First-principles data

According to DFT-r2SCAN, an O atom (bonded to 2 In, 1 Ga and 1 Zn; 3.89 Å from the defect) at interstitial H (charge -1; as H on metal; nearest metals Ga at 1.5 Å, Zn at 2.3 Å, Ga at 2.5 Å, Ga at 2.9 Å and Zn at 3.0 Å) in amorphous InGaZnO4 (remark: such values missed their lab check; a learned potential made the glass; the structure isn't a minimum in HSE06; usually not the lowest form at this charge) has a quadrupole coupling C_Q of ¹⁷O of 1.82 MHz and a field-gradient asymmetry η of 0.89. At the r2SCAN on PBEsol geometries level, random substitution of carbon by hydrogen in tantalum carbide (TaC) (Fm-3m) (defect-to-lattice-site ratio 2.9:100, corresponding to 6% of the carbon positions) shows a density of states at the Fermi level of 0.29 states/(eV atom).